First-principles data

With HSE06+BSE, we obtain for potassium actinium yttrium selenide (K2AcYSe4) in P2/m a refractive index at 589 nm with excitons of 2.582.
With HSE06+BSE, we obtain for beryllium telluride (BeTe) in F-43m a refractive index at 589 nm with excitons of 2.986. Measurements on it find a refractive index of 2.65 (at 589 nm).
Calculations on cubic perovskite CsMgCl3 in Pm-3m (at 4 GPa) with HSE06+BSE yield a refractive index at 589 nm with excitons of 1.885.
Calculations on strontium hafnium oxide (SrHfO3) in R-3c (on the lattice of SrTiO3) with HSE06+BSE yield a refractive index at 589 nm with excitons of 2.069.
Calculations on CdSiN2 in I-42d (at 15 GPa) with HSE06+BSE yield a refractive index at 589 nm with excitons of 2.318.
Calculations on Rb2Li2SSe in P4mm with HSE06+BSE yield a refractive index at 589 nm with excitons of 2.225.
With HSE06+BSE, we obtain for MgSiN2 in I-42d (at 15 GPa) a refractive index at 589 nm with excitons of 2.118.
With HSE06+BSE, we obtain for ZnSnTeO6 in P312 (on the lattice of CdSnTeO6) a refractive index at 589 nm with excitons of 2.075.